{"formula": "Nb2TaIr", "sg": "P42/mmc", "xc": "DFT (LDA)", "N(E) within ~0.2 eV of EF [states/eV per atom]": 0.617}
{"formula": "Al3Cu2PdScZr2", "sg": "No. 38", "xc": "PET-OMAD-S (machine-learned potential)", "minimum optical phonon frequency ω_min at the Γ point (imaginary modes negative) [cm-1]": 120.9}
{"formula": "Sc2InN3", "sg": "Immm", "case": "-0.8% biaxial strain in the (010) plane", "xc": "DFT-r2SCAN", "atomic volume [Å³ per atom]": 12}
{"formula": "rhombohedral double perovskite Ba2BiO6Sb", "case": "+2% biaxial strain in the (0001) plane, other dimensions held", "xc": "DD-RSH-CAM", "theoretical Eg (direct) [eV]": 4.758}
{"formula": "CGeSi8", "sg": "No. 160", "case": "at 16 GPa", "xc": "DFT-PBEsol", "remark": "without LO-TO splitting", "highest-frequency Γ mode without LO–TO splitting [cm-1]": 781}
{"formula": "spinel nickel germanate", "xc": "DFT-PBEsol", "remark": "without LO-TO splitting", "highest-frequency Γ mode without LO–TO splitting [cm-1]": 673}
{"formula": "GeIrMoSi", "sg": "No. 65", "xc": "DFT-PBEsol", "remark": "without LO-TO splitting", "highest-frequency Γ mode without LO–TO splitting [cm-1]": 365}
{"formula": "BeCd2Te4Zn", "sg": "No. 82", "xc": "DFT-PBEsol", "second-order elastic constant C13 [GPa]": 38.36, "second-order elastic constant C33 [GPa]": 63.23, "second-order elastic constant C44 [GPa]": 27.80, "ν (Hill average)": 0.308, "longitudinal sound speed in the polycrystalline material [km/s]": 3.617, "polycrystalline transverse sound velocity [km/s]": 1.906}
{"formula": "Nb5Mo3", "sg": "Cmmm", "xc": "DFT-r2SCAN", "atomic volume [Å³ per atom]": 17}
{"formula": "CaHfIr2Nb", "sg": "No. 119", "case": "on the lattice of CaTiNbIr2", "xc": "LDA (VWN)", "theoretical Eg [eV]": 0.0}
{"formula": "Cr5Ga2Ti", "sg": "No. 115", "xc": "DFT-r2SCAN", "lattice parameter along the a axis [Å]": 4.658, "lattice constant c [Å]": 4.582, "density ρ [g/cc]": 7.470, "mean NN distance [Å]": 2.337}
{"formula": "K6O2S", "sg": "No. 162", "case": "at 3 GPa", "xc": "DFT (LDA)", "atomic volume [Å³ per atom]": 25}
{"formula": "C2SiZr", "sg": "No. 156", "case": "at 7.5 GPa", "xc": "SOGGA11", "remark": "without LO-TO splitting", "highest-frequency Γ mode without LO–TO splitting [cm-1]": 814}
{"formula": "Co2CuTa3", "sg": "No. 164", "xc": "DFT-PBEsol", "minimum optical phonon frequency ω_min at the Γ point (imaginary modes negative) [cm-1]": 80.80}
{"formula": "Al5PN2Sb2", "sg": "Imm2", "xc": "DFT-PBEsol", "N(E) within ~0.2 eV of EF [states/eV per atom]": 0.310}
{"formula": "CHf6NO", "sg": "No. 149", "case": "-1.5% uniaxial strain along [1-100]", "xc": "PET-OMAD-S (machine-learned potential)", "remark": "without LO-TO splitting", "highest-frequency Γ mode without LO–TO splitting [cm-1]": 607}
{"formula": "As2NbP2V", "sg": "No. 8", "case": "on the lattice of TaNbAs2P2", "xc": "DFT (LDA)", "theoretical Eg [eV]": 0.0}
{"formula": "Mo3In", "sg": "P4/mmm", "xc": "DFT-PBEsol", "compression modulus [GPa]": 185}
{"formula": "Cu2HgSiSe4", "sg": "I-42m", "xc": "DFT (LDA)", "minimum optical phonon frequency ω_min at the Γ point (imaginary modes negative) [cm-1]": 35.83}
{"formula": "Pt7Sb", "sg": "No. 225", "xc": "rMS-RPBEl", "formation energy from the elements [eV/atom]": -0.1}
{"formula": "Al6CoIr2Nb3", "sg": "No. 65", "xc": "DFT-r2SCAN", "atomic volume [Å³ per atom]": 15}
{"formula": "AuLaSb2Zn", "sg": "No. 156", "xc": "DFT (LDA)", "atomic volume [Å³ per atom]": 26}
{"formula": "LaRh2Cu4", "sg": "I4/mmm", "xc": "MACE-MPA-0 (machine-learned potential)", "compression modulus [GPa]": 116}
{"formula": "Br3ClF4Rb2Sc2", "sg": "No. 107", "case": "-4.5% biaxial strain in the (001) plane", "xc": "DD-RSH-CAM", "theoretical Eg (direct) [eV]": 7.716}